formula, symmetry, functional, DMC correction to the cohesive energy [eV/atom]
orthorhombic barium disilicide, -, "diffusion Monte Carlo on cohesion (with LDA's fixed nodes, against r2SCAN)", -0.18
monoclinic Cs9(CN)2I7, C2/m, "diffusion Monte Carlo on cohesion (with LDA's fixed nodes, against r2SCAN)", 0.17
orthorhombic Cs2SiAs2, Ibam, "diffusion Monte Carlo on cohesion (with LDA's fixed nodes, against r2SCAN)", 0.08
melilite-type Y2Be2SiO7, -, "diffusion Monte Carlo on cohesion (with LDA's fixed nodes, against r2SCAN)", 0.03
rhombohedral B3AsO6, R3, "diffusion Monte Carlo on cohesion (with LDA's fixed nodes, against r2SCAN)", -0.04
Cs2SiF6, Fm-3m, "diffusion Monte Carlo on cohesion (with LDA's fixed nodes, against r2SCAN)", 0.01
orthorhombic B6S, -, "diffusion Monte Carlo on cohesion (with LDA's fixed nodes, against r2SCAN+rVV10)", -0.26
tetragonal Cs2KMg3P3, P4/nmm, "diffusion Monte Carlo on cohesion (with LDA's fixed nodes, against r2SCAN+rVV10)", -0.12
cubic Y3ScO6, Ia-3, "diffusion Monte Carlo on cohesion (with LDA's fixed nodes, against r2SCAN)", 0.03
tetragonal Zr3SiO8, I-42m, "diffusion Monte Carlo on cohesion (with LDA's fixed nodes, against r2SCAN)", 0.08
tetragonal SrCaS2, I4_1/amd, "diffusion Monte Carlo on cohesion (with LDA's fixed nodes, against r2SCAN)", -0.09
wurtzite-derived beryllium silicon nitride, -, "diffusion Monte Carlo on cohesion (with LDA's fixed nodes, against r2SCAN)", -0.04